{"formula": "gaseous AsH2(NMe2)", "case": "name: (dimethylamino)arsine", "xc": "binary-encounter-Bethe (BEB) theory on Hartree-Fock orbitals with an ωB97M-V threshold", "remark": "not checked against measurements", "total electron-impact ionization cross section at 70 eV [Å²]": 12.4, "total electron-impact ionization cross section at 100 eV [Å²]": 11.9, "total electron-impact ionization cross section at 200 eV [Å²]": 9.26, "total electron-impact ionization cross section at 500 eV [Å²]": 5.33, "total electron-impact ionization cross section at 1000 eV [Å²]": 3.21}
{"formula": "gaseous CCl2Br", "case": "name: bromodichloromethyl radical", "xc": "binary-encounter-Bethe (BEB) theory on Hartree-Fock orbitals with an ωB97M-V threshold", "remark": "not checked against measurements", "total electron-impact ionization cross section at 70 eV [Å²]": 11.5, "total electron-impact ionization cross section at 100 eV [Å²]": 11.0, "total electron-impact ionization cross section at 200 eV [Å²]": 8.52, "total electron-impact ionization cross section at 500 eV [Å²]": 4.89, "total electron-impact ionization cross section at 1000 eV [Å²]": 2.93}
{"formula": "gaseous Ga(iPr)3", "case": "name: triisopropylgallium", "xc": "binary-encounter-Bethe (BEB) theory on Hartree-Fock orbitals with an ωB97M-V threshold", "remark": "not checked against measurements", "total electron-impact ionization cross section at 70 eV [Å²]": 27.9, "total electron-impact ionization cross section at 100 eV [Å²]": 27.2, "total electron-impact ionization cross section at 200 eV [Å²]": 21.6, "total electron-impact ionization cross section at 500 eV [Å²]": 12.7, "total electron-impact ionization cross section at 1000 eV [Å²]": 7.79}
{"formula": "gaseous SiCl(SH)", "case": "name: chloro(sulfanyl)silicon", "xc": "binary-encounter-Bethe (BEB) theory on Hartree-Fock orbitals with an ωB97M-V threshold", "remark": "not checked against measurements", "total electron-impact ionization cross section at 70 eV [Å²]": 10.3, "total electron-impact ionization cross section at 100 eV [Å²]": 9.62, "total electron-impact ionization cross section at 200 eV [Å²]": 7.18, "total electron-impact ionization cross section at 500 eV [Å²]": 4.01, "total electron-impact ionization cross section at 1000 eV [Å²]": 2.38}
{"formula": "gaseous pyrrolidine", "xc": "binary-encounter-Bethe (BEB) theory on Hartree-Fock orbitals with an ωB97M-V threshold", "remark": "not checked against measurements", "total electron-impact ionization cross section at 70 eV [Å²]": 12.4, "total electron-impact ionization cross section at 100 eV [Å²]": 12.1, "total electron-impact ionization cross section at 200 eV [Å²]": 9.72, "total electron-impact ionization cross section at 500 eV [Å²]": 5.72, "total electron-impact ionization cross section at 1000 eV [Å²]": 3.47}
{"formula": "gaseous P(OEt)3", "case": "name: triethoxyphosphine", "xc": "binary-encounter-Bethe (BEB) theory on Hartree-Fock orbitals with an ωB97M-V threshold", "remark": "not checked against measurements", "total electron-impact ionization cross section at 70 eV [Å²]": 22.5, "total electron-impact ionization cross section at 100 eV [Å²]": 22.4, "total electron-impact ionization cross section at 200 eV [Å²]": 18.3, "total electron-impact ionization cross section at 500 eV [Å²]": 11.0, "total electron-impact ionization cross section at 1000 eV [Å²]": 6.70}
{"formula": "gaseous SiH3(NHtBu)", "case": "name: (tert-butylamino)silane", "xc": "binary-encounter-Bethe (BEB) theory on Hartree-Fock orbitals with an ωB97M-V threshold", "remark": "not checked against measurements", "total electron-impact ionization cross section at 70 eV [Å²]": 16.8, "total electron-impact ionization cross section at 100 eV [Å²]": 16.3, "total electron-impact ionization cross section at 200 eV [Å²]": 12.8, "total electron-impact ionization cross section at 500 eV [Å²]": 7.44, "total electron-impact ionization cross section at 1000 eV [Å²]": 4.49}
{"formula": "gaseous AlMe3(AsH3)", "case": "name: (arsine)trimethylaluminium", "xc": "binary-encounter-Bethe (BEB) theory on Hartree-Fock orbitals with an ωB97M-V threshold", "remark": "not checked against measurements", "total electron-impact ionization cross section at 70 eV [Å²]": 17.7, "total electron-impact ionization cross section at 100 eV [Å²]": 16.7, "total electron-impact ionization cross section at 200 eV [Å²]": 12.7, "total electron-impact ionization cross section at 500 eV [Å²]": 7.16, "total electron-impact ionization cross section at 1000 eV [Å²]": 4.27}
{"formula": "gaseous SiF3(NEt2)", "case": "name: (diethylamino)trifluorosilane", "xc": "binary-encounter-Bethe (BEB) theory on Hartree-Fock orbitals with an ωB97M-V threshold", "remark": "not checked against measurements", "total electron-impact ionization cross section at 70 eV [Å²]": 16.2, "total electron-impact ionization cross section at 100 eV [Å²]": 16.5, "total electron-impact ionization cross section at 200 eV [Å²]": 14.0, "total electron-impact ionization cross section at 500 eV [Å²]": 8.62, "total electron-impact ionization cross section at 1000 eV [Å²]": 5.34}
{"formula": "gaseous Ti(NH2)3(NMe2)", "case": "name: triamido(dimethylamido)titanium", "xc": "binary-encounter-Bethe (BEB) theory on Hartree-Fock orbitals with an ωB97M-V threshold", "remark": "not checked against measurements; Hartree-Fock's electronic state may differ from DFT's", "total electron-impact ionization cross section at 70 eV [Å²]": 19.1, "total electron-impact ionization cross section at 100 eV [Å²]": 18.8, "total electron-impact ionization cross section at 200 eV [Å²]": 15.2, "total electron-impact ionization cross section at 500 eV [Å²]": 9.05, "total electron-impact ionization cross section at 1000 eV [Å²]": 5.52}
{"formula": "gaseous VCl3(NCO)", "case": "name: trichloro(isocyanato)vanadium", "xc": "binary-encounter-Bethe (BEB) theory on Hartree-Fock orbitals with an ωB97M-V threshold", "remark": "not checked against measurements; Hartree-Fock's electronic state may differ from DFT's", "total electron-impact ionization cross section at 70 eV [Å²]": 14.9, "total electron-impact ionization cross section at 100 eV [Å²]": 14.9, "total electron-impact ionization cross section at 200 eV [Å²]": 12.2, "total electron-impact ionization cross section at 500 eV [Å²]": 7.34, "total electron-impact ionization cross section at 1000 eV [Å²]": 4.50}
{"formula": "gaseous 1,2,4,5-C6H2F4", "case": "name: 1,2,4,5-tetrafluorobenzene", "xc": "binary-encounter-Bethe (BEB) theory on Hartree-Fock orbitals with an ωB97M-V threshold", "remark": "not checked against measurements", "total electron-impact ionization cross section at 70 eV [Å²]": 12.5, "total electron-impact ionization cross section at 100 eV [Å²]": 13.1, "total electron-impact ionization cross section at 200 eV [Å²]": 11.5, "total electron-impact ionization cross section at 500 eV [Å²]": 7.35, "total electron-impact ionization cross section at 1000 eV [Å²]": 4.62}
{"formula": "gaseous GeH3I", "case": "name: iodogermane", "xc": "binary-encounter-Bethe (BEB) theory on Hartree-Fock orbitals with an ωB97M-V threshold", "remark": "not checked against measurements", "total electron-impact ionization cross section at 70 eV [Å²]": 10.1, "total electron-impact ionization cross section at 100 eV [Å²]": 9.15, "total electron-impact ionization cross section at 200 eV [Å²]": 6.59, "total electron-impact ionization cross section at 500 eV [Å²]": 3.58, "total electron-impact ionization cross section at 1000 eV [Å²]": 2.10}
{"formula": "gaseous Al(OAc)", "case": "name: (acetato)aluminium", "xc": "binary-encounter-Bethe (BEB) theory on Hartree-Fock orbitals with an ωB97M-V threshold", "remark": "not checked against measurements", "total electron-impact ionization cross section at 70 eV [Å²]": 9.62, "total electron-impact ionization cross section at 100 eV [Å²]": 9.43, "total electron-impact ionization cross section at 200 eV [Å²]": 7.62, "total electron-impact ionization cross section at 500 eV [Å²]": 4.56, "total electron-impact ionization cross section at 1000 eV [Å²]": 2.79}
{"formula": "gaseous GeEtCl2", "case": "name: dichloro(ethyl)germanium", "xc": "binary-encounter-Bethe (BEB) theory on Hartree-Fock orbitals with an ωB97M-V threshold", "remark": "not checked against measurements", "total electron-impact ionization cross section at 70 eV [Å²]": 14.7, "total electron-impact ionization cross section at 100 eV [Å²]": 14.1, "total electron-impact ionization cross section at 200 eV [Å²]": 10.9, "total electron-impact ionization cross section at 500 eV [Å²]": 6.21, "total electron-impact ionization cross section at 1000 eV [Å²]": 3.73}
{"formula": "gaseous GeH2I", "case": "name: iodogermyl radical", "xc": "binary-encounter-Bethe (BEB) theory on Hartree-Fock orbitals with an ωB97M-V threshold", "remark": "not checked against measurements", "total electron-impact ionization cross section at 70 eV [Å²]": 9.60, "total electron-impact ionization cross section at 100 eV [Å²]": 8.70, "total electron-impact ionization cross section at 200 eV [Å²]": 6.24, "total electron-impact ionization cross section at 500 eV [Å²]": 3.39, "total electron-impact ionization cross section at 1000 eV [Å²]": 1.99}
{"formula": "gaseous In(SH)2", "case": "name: bis(sulfanyl)indium", "xc": "binary-encounter-Bethe (BEB) theory on Hartree-Fock orbitals with an ωB97M-V threshold", "remark": "not checked against measurements", "total electron-impact ionization cross section at 70 eV [Å²]": 12.1, "total electron-impact ionization cross section at 100 eV [Å²]": 11.4, "total electron-impact ionization cross section at 200 eV [Å²]": 8.78, "total electron-impact ionization cross section at 500 eV [Å²]": 5.12, "total electron-impact ionization cross section at 1000 eV [Å²]": 3.11}
{"formula": "gaseous GeMe3(NSi2H6)", "case": "name: (disilylamino)trimethylgermane", "xc": "binary-encounter-Bethe (BEB) theory on Hartree-Fock orbitals with an ωB97M-V threshold", "remark": "not checked against measurements", "total electron-impact ionization cross section at 70 eV [Å²]": 21.7, "total electron-impact ionization cross section at 100 eV [Å²]": 20.8, "total electron-impact ionization cross section at 200 eV [Å²]": 16.0, "total electron-impact ionization cross section at 500 eV [Å²]": 9.14, "total electron-impact ionization cross section at 1000 eV [Å²]": 5.47}
{"formula": "gaseous ZnMe2(SMe2)", "case": "name: (dimethyl sulfide)dimethylzinc", "xc": "binary-encounter-Bethe (BEB) theory on Hartree-Fock orbitals with an ωB97M-V threshold", "remark": "not checked against measurements", "total electron-impact ionization cross section at 70 eV [Å²]": 18.5, "total electron-impact ionization cross section at 100 eV [Å²]": 17.9, "total electron-impact ionization cross section at 200 eV [Å²]": 14.3, "total electron-impact ionization cross section at 500 eV [Å²]": 8.59, "total electron-impact ionization cross section at 1000 eV [Å²]": 5.30}
{"formula": "gaseous P(NH2)3", "case": "name: triaminophosphine", "xc": "binary-encounter-Bethe (BEB) theory on Hartree-Fock orbitals with an ωB97M-V threshold", "remark": "not checked against measurements", "total electron-impact ionization cross section at 70 eV [Å²]": 10.9, "total electron-impact ionization cross section at 100 eV [Å²]": 10.7, "total electron-impact ionization cross section at 200 eV [Å²]": 8.52, "total electron-impact ionization cross section at 500 eV [Å²]": 5.01, "total electron-impact ionization cross section at 1000 eV [Å²]": 3.04}
{"formula": "gaseous TiHCl", "case": "name: chlorohydridotitanium", "xc": "binary-encounter-Bethe (BEB) theory on Hartree-Fock orbitals with an ωB97M-V threshold", "remark": "not checked against measurements; Hartree-Fock's electronic state may differ from DFT's", "total electron-impact ionization cross section at 70 eV [Å²]": 7.62, "total electron-impact ionization cross section at 100 eV [Å²]": 7.31, "total electron-impact ionization cross section at 200 eV [Å²]": 5.73, "total electron-impact ionization cross section at 500 eV [Å²]": 3.36, "total electron-impact ionization cross section at 1000 eV [Å²]": 2.03}
{"formula": "gaseous PCl", "case": "name: phosphorus monochloride", "xc": "binary-encounter-Bethe (BEB) theory on Hartree-Fock orbitals with an ωB97M-V threshold", "remark": "not checked against measurements", "total electron-impact ionization cross section at 70 eV [Å²]": 6.84, "total electron-impact ionization cross section at 100 eV [Å²]": 6.40, "total electron-impact ionization cross section at 200 eV [Å²]": 4.78, "total electron-impact ionization cross section at 500 eV [Å²]": 2.67, "total electron-impact ionization cross section at 1000 eV [Å²]": 1.59}
{"formula": "gaseous AlH3(py)", "case": "name: trihydrido(pyridine)aluminium", "xc": "binary-encounter-Bethe (BEB) theory on Hartree-Fock orbitals with an ωB97M-V threshold", "remark": "not checked against measurements", "total electron-impact ionization cross section at 70 eV [Å²]": 15.7, "total electron-impact ionization cross section at 100 eV [Å²]": 15.1, "total electron-impact ionization cross section at 200 eV [Å²]": 11.8, "total electron-impact ionization cross section at 500 eV [Å²]": 6.82, "total electron-impact ionization cross section at 1000 eV [Å²]": 4.12}
{"formula": "gaseous BF(NH2)", "case": "name: amidofluoroboron", "xc": "binary-encounter-Bethe (BEB) theory on Hartree-Fock orbitals with an ωB97M-V threshold", "remark": "not checked against measurements", "total electron-impact ionization cross section at 70 eV [Å²]": 4.96, "total electron-impact ionization cross section at 100 eV [Å²]": 5.03, "total electron-impact ionization cross section at 200 eV [Å²]": 4.26, "total electron-impact ionization cross section at 500 eV [Å²]": 2.65, "total electron-impact ionization cross section at 1000 eV [Å²]": 1.65}